Computed values

With r2SCAN, we obtain for a (010) slab of NbGaGe in Cmcm, orthorhombic a work function of 4.22 eV. Calculations on a (100) slab of Lu2Hf3 in P21/m, monoclinic with r2SCAN yield a work function of 3.11 eV. With r2SCAN, we obtain for the (102) surface of Tm2CuAl in P4/mmm a work function of 3.55 eV. Calculations on a (21-37) slab of Ti3Mo2Ru2 in R-3m, rhombohedral with r2SCAN yield a work function of 3.83 eV.